Ge2Si7C in R3m; PET-OMAD-S (machine-learned potential); ΔHf: 0.19 eV atom⁻¹